the reaction CH2NC* → CH2* + CN* on Al/Co-terminated CoAl(110) was studied in rev-vdW-DF2 (remark: the program warned about an electronic state; the barrier may be far too high, as the path may not begin at the reactant's lowest pose), where its N–C distance in the transition state, breaking bond equals 1.79 angstrom, its abs(ν_imag) at the TS, rigid slab equals 427 cm-1, its net Bader charge on the adsorbate in the activated complex equals -1.24 e and its change in forward activation energy on including zero-point energy equals -0.07 eV.
Within rev-vdW-DF2, the elementary step CNCNC* + * → CNC* + CN* on Ni(111) is found to have a N–C distance in the transition state, breaking bond of 1.96 angstrom, an abs(ν_imag) at the TS, rigid slab of 313 cm-1, a net Bader charge on the adsorbate in the activated complex of -1.25 e and a change in forward activation energy on including zero-point energy of -0.06 eV.